Simulation summary

Calculations on the etch step (*O)2SiF2 + CF3(g) → (*O)SiF2(CF3) + *O• (CF3• breaking the Si-O back bond, from the Si side) on amorphous SiO2 with 4.1 F per nm² (at a site with one Si that starts bonded to F at 1.56, F at 1.58, O at 1.60 and O at 1.61 Å, whose 1.61 Å bond breaks, 1.45 nm² cell) with r²SCAN+rVV10 (remark: one patch of a glass that a learned potential made; one site of one small amorphous model; the surface is metastable, as it has a lower form; charges from the smooth valence density) yield a Bader charge of the reacting O atom at the transition state of -0.94 e, a Bader charge of the reacting Si atom at the transition state of 3.16 e and a Bader charge of the reacting C atom at the transition state of 1.30 e.